Simulation summary

clean TiN(100), Mo(CO)6 adsorbed on a full inhibitor layer of ethanol (bound by EtOH → C2H5O* + ½ H2; 6.7 per nm²), less one molecule per cell,, 1.78 nm² cell by transition-state theory on rev-vdW-DF2//r2SCAN+rVV10 (remark: not checked against measurements; with estimated vibrations) -> base-10 logarithm of the rate constant for desorption of the intact molecule in s⁻¹ at 150 °C 12.4